## wurtzite AlN (P63mc), Ga on Al's site next to interstitial N, charge +2, spin 1/2, about C1 symmetry
r2SCAN on HSE06 geometries results
total spin-up minus spin-down population of the Al atoms: 0.08 electrons
total spin-up minus spin-down population of the Ga atoms: 0.00 electrons
total spin-up minus spin-down population of the N atoms: 0.92 electrons

## sapphire (alumina), C–Cu complex (C(O)–Cu(i)), q = +1, S = 1, approximate C1 symmetry
DD-PBE0 on HSE06 geometries results
total spin-up minus spin-down population of the Al atoms: 0.14 electrons
total spin-up minus spin-down population of the C atoms: 0.91 electrons
total spin-up minus spin-down population of the Cu atoms: 0.57 electrons
total spin-up minus spin-down population of the O atoms: 0.39 electrons